## monoclinic CaPbSn2Te4 (space group P2/m)
r²SCAN results
lowest Γ-point phonon frequency excluding acoustic modes (imaginary reported as negative): 19.70 cm-1
mean phonon thermal conductivity κ_ph at a temperature of 300 K: 0.872 W m⁻¹ K⁻¹
average κ_L at 300 K (isotopically pure): 0.875 W m⁻¹ K⁻¹

## LaCuIn3 (space group Fmm2)
PBEsol results
volume: 23.2 Å^3/atom

## cubic CuNiSb (space group F-43m)
r²SCAN results
ΔH_f: -0.09 eV atom⁻¹

## hexagonal SrIn5 (space group P6/mmm)
rev-vdW-DF2 results
volume: 28.2 Å^3/atom

## SrMg5Te6 (space group C2/m)
PBEsol results
polycrystalline transverse sound velocity: 2.365 km s⁻¹
elastic Debye temperature θ_D: 259.1 K

## tetragonal Cd2HgZnTe4 (space group P-4m2)
GAM results
remark: doubtful: the gap is so narrow that the bands may be crossed or inverted
theoretical E_g (direct): 0.124 eV

## TiHf2NbC4 (space group Pmm2), on the lattice of TiTa2NbC4
HSE06 results
DOS near E_F (about ±0.2 eV): 0.160 states/eV per atom

## stannite Ag2CdSnSe4, biaxially strained by +1.5% in the (110) plane
r²SCAN results
ΔE vs. the undeformed cell: 2.844 meV per atom
average in-plane stress (σ_xx + σ_yy)/2 (tensile > 0): 1.087 GPa